Calculated properties

We ran PBEsol (partly with r2SCAN force constants) + T-matrix and Boltzmann transport on a Pt_Si center in 4H-SiC (4H, hex. Si site, net charge +2, excl. free-carrier scattering, orientation avg.) (remark: the same calculation in r2SCAN missed its lab check on dopants that give free carriers; the defect's scattering is probably a little low; from a small supercell, whose images affect the defect strongly) and found that its concentration of defects at which the phonon thermal conductivity at 300 K falls by 10% is 1.2e+18 per cm³ and its concentration of defects at which the phonon thermal conductivity at 300 K falls by 50% is 3e+19 per cm³.

When the gas-phase dissociative ionization e⁻ + Rh(MeCp)2 → Rh(MeCp) + MeCp⁺ + 2 e⁻ is calculated with r2SCAN-D4//ωB97X-D3(BJ) (remark: not checked against measurements; a ground state's spin is unsure), the reaction threshold energy from thermochemistry at 0 K is 11.69 eV.